DFT results

WC predicts that the (001) surface of Cu4TiS4 [I-42m] (10.5 Å film) has a VBM depth below vacuum of 5.78 eV. optB86b-vdW predicts that the (100) facet of FeB-type titanium monosilicide [No. 62] (film 9.7 angstroms in thickness) has an average DOS within approximately ±0.2 eV of the Fermi level of 0.573 states/eV per atom.